reaction Hf(MeCp)2(CH3)* → Hf(MeCp)2* + CH3* on Si-terminated HfSi(210) (axes b < c < a) by rev-vdW-DF2 → breaking Hf-C bond distance at the TS 4.44 Å, TS imaginary mode frequency with a frozen slab (absolute value) 64 cm-1, net atomic Bader charges summed over the adsorbate in the transition state -0.25 e, ZPVE correction to the forward barrier height -0.02 eV